compound & space group & experiment & theory & remark & result \\
\hline
LaTiO2N & Imma & - & DFT-HSE06 & - & computed Eg (direct) 2.07 eV; calculated density 6.40 g/cm3 \\
(POBr₃)(Br₂) & P2₁/m, No. 11 & - & r2SCAN+D4 & - & magnetization M 0.00 μ_B/atom \\
α-FeSi₂ & - & - & DFT-r2SCAN & the magnetic order is undecided & magnetization M 0.05 μ_B/atom \\
NaLiAuSb & Pmmn, No. 59 & - & DFT-HSE06 & - & computed Eg (direct) 0.68 eV \\
CsAlGe3O8 & P-1 & - & r2SCAN+rVV10 & - & calculated density 4.72 g/cm3; decomposition energy ΔEd (compound minus competing phases) 38 meV/atom; cohesive energy (E_coh) 5.23 eV per atom \\
BaSiO3 & Pna21 & - & DFT-HSE06 & - & computed energy band gap 6.35 eV \\
KTiSe₂ & R3̄m, No. 166 & - & DFT-PBEsol & - & E_form -1.21 eV per atom \\
LiFeO₂ & Immm, No. 71 & LiFeO2 (cubic, Fm-3m): formation enthalpy = -769 kJ/mol (298 K) & r2SCAN+U & - & E_form -1.64 eV per atom \\